Computed values

Q: What does GGA-PBEsol give for Au on the Co site in Al4CoNi3 (P4/mmm, no. 123) (1 in 4)?
A: The lattice constant a is 2.874 angstrom, the c lattice constant is 11.54 angstrom, the average distance from the dopant site to its 8 nearest neighbors is 2.587 angstrom and the lattice volume change on a per-atom basis is 2.604 %.

Task: estimate the GGA-PBE result for Ni substituting for Co (8-fold site) in CoFe (C2/m) (8.33% Ni).
Answer: lattice constant a 9.021 angstrom, lattice parameter b 2.832 angstrom, c lattice constant 8.065 angstrom, average distance from the dopant site to its 8 nearest neighbors 2.476 angstrom and lattice volume change on a per-atom basis 0.047 %

Q: What does GGA-PBE give for C3Si5 (P-43m, no. 215)?
A: The lattice constant a is 4.671 angstrom, the D_calc is 2.875 g/cm³, the nearest-neighbor distance averaged over all atoms is 2.000 angstrom and the average distance from Si to its 4 nearest neighbors is 2.061 angstrom.

Q: What does GGA-PBE give for CaMn2O4 (C2/c, no. 15)?
A: The lattice constant a is 8.190 angstrom, the lattice parameter b is 9.743 angstrom and the c lattice constant is 5.797 angstrom.

Q: What does GGA-PBEsol give for GeNi4Si (Pmn21, no. 31)?
A: The lattice constant a is 3.735 angstrom, the lattice parameter b is 5.006 angstrom, the c lattice constant is 7.095 angstrom, the D_calc is 8.397 g/cm³, the nearest-neighbor distance averaged over all atoms is 2.324 angstrom and the minimum interatomic distance is 2.299 angstrom.

Q: What does GGA-PBE give for GeSeSnTe (R3m, no. 160)?
A: The lattice constant a is 4.248 angstrom, the c lattice constant is 21.75 angstrom, the D_calc is 5.831 g/cm³, the nearest-neighbor distance averaged over all atoms is 2.871 angstrom and the minimum interatomic distance is 2.868 angstrom.

Q: What does PBE+D3(BJ) give for Br2I2InLi (P2/m, no. 10)?
A: The lattice constant a is 6.649 angstrom, the lattice parameter b is 4.085 angstrom and the c lattice constant is 6.862 angstrom.

Task: estimate the GGA-PBE result for Pb on the Bi site in BiPd (P63/mmc, no. 194) (1 in 16).
Answer: lattice constant a 4.331 angstrom, c lattice constant 5.718 angstrom, average distance from the dopant site to its 6 nearest neighbors 2.891 angstrom and lattice volume change on a per-atom basis -0.106 %

Q: What does GGA-PBEsol give for Se on the Te site (next to 3 Cd and 1 Zn) in CdTe2Zn (P3m1, no. 156) (1 in 18)?
A: The lattice constant a is 4.408 angstrom, the c lattice constant is 7.291 angstrom, the average distance from the dopant site to its 4 nearest neighbors is 2.597 angstrom and the lattice volume change on a per-atom basis is -1.062 %.

Task: estimate the GGA-PBE result for HfSi2 (Fddd, no. 70).
Answer: lattice constant a 5.056 angstrom, lattice parameter b 8.619 angstrom and c lattice constant 8.917 angstrom

Task: estimate the GGA-PBE result for Al2NbRu4Ti (P4/mmm, no. 123).
Answer: lattice constant a 4.338 angstrom, c lattice constant 6.133 angstrom, D_calc 8.618 g/cm³, nearest-neighbor distance averaged over all atoms 2.652 angstrom and average distance from Nb to its 8 nearest neighbors 2.664 angstrom

Q: What does GGA-PBE give for IrNi2Au (Pmmm)?
A: The lattice constant a is 2.734 angstrom, the lattice parameter b is 3.569 angstrom, the c lattice constant is 5.581 angstrom, the D_calc is 15.45 g/cm³, the nearest-neighbor distance averaged over all atoms is 2.577 angstrom and the minimum interatomic distance is 2.505 angstrom.